Computed values

- gas-phase EI fragmentation HfF₄(AsH₃) + e⁻ → [HfF₃(AsH₃)]⁺ + F + 2e⁻: CCSD(T)//ωB97X-D3(BJ) (remark: not checked against measurements) thermochemical threshold energy at 0 K 13.10 eV
- electron-impact ion-pair formation from gas-phase ScCl₂(NiPr₂) giving rearranged ScCl(NiPr₂)⁺ and Cl⁻: r²SCAN-D4//ωB97X-D3(BJ) (remark: not checked against measurements) thermochemical threshold energy at 0 K 7.35 eV
- gas-phase ion-pair formation e⁻ + Y(NMe2)2(OH) → Y(NMe2)2⁺ + OH⁻ + e⁻: B2GP-PLYP-D3(BJ)//ωB97X-D3(BJ) (remark: not checked against measurements) thermochemical threshold energy at 0 K 8.79 eV
- gas-phase dissociative ionization e⁻ + YH(tBu)2 → Y(tBu)2 + H⁺ + 2 e⁻: PBE0-D3(BJ)//ωB97X-D3(BJ) (remark: not checked against measurements) thermochemical threshold energy at 0 K 16.56 eV
- gas-phase ion-pair formation e⁻ + Co(NH2)(iPr-amd) → Co(NH2)⁻ + iPr-amd⁺ (rearranged) + e⁻, iPr-amd: N,N'-diisopropylacetamidinato: ωB97M-V//ωB97X-D3(BJ) (remark: not checked against measurements) thermochemical threshold energy at 0 K 8.59 eV
- gas-phase dissociative electron attachment e⁻ + Cu(nacnac)(NH3) → Cu(NH3)⁻ (as loosely held pieces) + nacnac, nacnac: N,N'-dimethyl-2,4-pentanediiminato: r²SCAN-D4//ωB97X-D3(BJ) (remark: not checked against measurements) thermochemical threshold energy at 0 K 2.98 eV
- gas-phase dissociative ionization e⁻ + BMe3(NHMe2) → BMe2(NHMe2) + CH3⁺ + 2 e⁻: B2GP-PLYP-D3(BJ)//ωB97X-D3(BJ) (remark: not checked against measurements) thermochemical threshold energy at 0 K 13.78 eV
- gas-phase dissociative ionization e⁻ + B(NMe2)2 → B(NMe2) + NMe2⁺ (rearranged) + 2 e⁻: PBE0-D3(BJ)//ωB97X-D3(BJ) (remark: not checked against measurements) thermochemical threshold energy at 0 K 9.35 eV
- the gas-phase dissociative electron attachment e⁻ + WCl5(NMe3) → WCl4(NMe3) + Cl⁻: ωB97M-V//ωB97X-D3(BJ) (remark: not checked against measurements) thermochemical threshold energy at 0 K -1.22 eV
- the gas-phase dissociative electron attachment e⁻ + HNsBu2 → CH3CH2CH(CH3)NHC(CH3)CH2CH3 + H⁻, parent molecule: di-sec-butylamine: CCSD(T)//ωB97X-D3(BJ) (remark: not checked against measurements) thermochemical threshold energy at 0 K 3.12 eV
- gas-phase dissociative ionization e⁻ + BMe2(dmae) → BMe2⁺ + dmae + 2 e⁻, dmae: 2-dimethylaminoethoxo: ωB97M-V//ωB97X-D3(BJ) (remark: not checked against measurements) thermochemical threshold energy at 0 K 11.84 eV
- gas-phase ion-pair formation e⁻ + CrCp(CO)2(NO) → CrCp(CO)(NO)⁻ + CO⁺ + e⁻: ωB97M-V//ωB97X-D3(BJ) (remark: not checked against measurements; the double hybrid and the other functionals disagree; spin-contaminated) thermochemical threshold energy at 0 K 14.33 eV
- gas-phase dissociative ionization e⁻ + Pt(OH)(dmap) → Pt(dmap)⁺ + OH + 2 e⁻, dmap: 1-dimethylamino-2-propoxo: ωB97M-V//ωB97X-D3(BJ) (remark: not checked against measurements) thermochemical threshold energy at 0 K 10.29 eV
- the gas-phase dissociative ionization e⁻ + La(NH2)(OEt)2 → La(OEt)2⁺ + NH2 + 2 e⁻: CCSD(T)//ωB97X-D3(BJ) (remark: not checked against measurements) thermochemical threshold energy at 0 K 8.56 eV
- gas-phase dissociative ionization e⁻ + Hf(NiPr2)(OMe)3 → Hf(OMe)3⁺ + NiPr2 + 2 e⁻: PBE0-D3(BJ)//ωB97X-D3(BJ) (remark: not checked against measurements) thermochemical threshold energy at 0 K 9.78 eV
- gas-phase ion-pair formation e⁻ + PdF(hfac) → Pd(hfac)⁺ + F⁻ + e⁻, hfac: hexafluoroacetylacetonato: B2GP-PLYP-D3(BJ)//ωB97X-D3(BJ) (remark: not checked against measurements) thermochemical threshold energy at 0 K 8.55 eV
- gas-phase dissociative attachment (e + MgH(NiPr₂) → NiPr₂ + MgH⁻): ωB97M-V//ωB97X-D3(BJ) (remark: not checked against measurements) thermochemical threshold energy at 0 K 2.31 eV
- gas-phase ion-pair formation e⁻ + GeCl2(SMe2) → GeCl2⁻ + Me2S⁺ + e⁻: CCSD(T)//ωB97X-D3(BJ) (remark: not checked against measurements) thermochemical threshold energy at 0 K 8.00 eV
- gas-phase dissociative electron attachment e⁻ + SbH(iPr)2 → Sb(iPr)2⁻ + H: CCSD(T)//ωB97X-D3(BJ) (remark: not checked against measurements) thermochemical threshold energy at 0 K 1.68 eV
- reaction TaCl₄(OH)(g) + e⁻ → TaCl₄(g) + OH⁻(g): CCSD(T)//ωB97X-D3(BJ) (remark: not checked against measurements) thermochemical threshold energy at 0 K 2.60 eV
- gas-phase dissociative ionization e⁻ + ZnCpMe → ZnCp + CH3⁺ + 2 e⁻: CCSD(T)//ωB97X-D3(BJ) (remark: not checked against measurements) thermochemical threshold energy at 0 K 12.92 eV
- the gas-phase ion-pair formation e⁻ + ZrCl3(dmae) → ZrCl2(dmae)⁺ + Cl⁻ + e⁻, dmae: 2-dimethylaminoethoxo: B2GP-PLYP-D3(BJ)//ωB97X-D3(BJ) (remark: not checked against measurements) thermochemical threshold energy at 0 K 7.09 eV
- gas-phase dissociative electron attachment e⁻ + Co(CO)2(NO)(NCMe) → Co(CO)2(NCMe)⁻ + NO, NCMe: acetonitrile: PBE0-D3(BJ)//ωB97X-D3(BJ) (remark: not checked against measurements; the double hybrid and the other functionals disagree) thermochemical threshold energy at 0 K 0.14 eV
- the gas-phase dissociative electron attachment e⁻ + Co(CO)(NO)(thf) → Co(NO)(thf)⁻ (as loosely held pieces) + CO, thf: tetrahydrofuran: r²SCAN-D4//ωB97X-D3(BJ) (remark: not checked against measurements) thermochemical threshold energy at 0 K 1.96 eV